At the hybrid DFT (HSE06) level, Sc2Ge in P4/nmm shows a DOS near EF (about ±0.2 eV) of 0.343 states/eV per atom.
According to DFT (PBEsol), a Ni atom occupying a Cu lattice site in tetragonal NbRh2Cu intermetallic in P4/mmm, No. 123 (1 in 8) has a DOS near EF (about ±0.4 eV) of 0.326 states/eV per atom.
At the r2SCAN+rVV10 level, rocksalt zirconium mononitride in Fm-3m, No. 225 shows a DOS near EF (about ±0.4 eV) of 0.311 states/eV per atom.
According to DFT (PBEsol), Hf2WGa2 in P4/mbm has a DOS near EF (about ±0.2 eV) of 0.511 states/eV per atom.
At the HISS level, the (010) surface of alpha-OsP4 in P21/c (9.3 Å film) shows an ionization potential (IP) of 6.15 eV.
At the DFT (PBEsol) level, the (110) face of cubic potassium sodium antimonide (KNa2Sb) in Fm-3m, No. 225 (8.2 Å film) shows a calculated direct band gap of 0.235 eV. In the lab, KNa2Sb (cubic, AlCu2Mn type, Fm-3m) shows a band gap of 1.0 eV (p-type).
At the TASK level, a (10-10)-oriented slab of titanium bismuth phosphide (Ti6Bi2P) (about 12 Å thick (on the ordered crystal's own axes), with Ta for the outermost Ti) shows a DOS near EF (about ±0.2 eV) of 0.615 states/eV per atom.
At the DFT (PBEsol) level, monoclinic La12AsPS10 in C2/m, No. 12 shows an E_f of -2.14 eV/atom.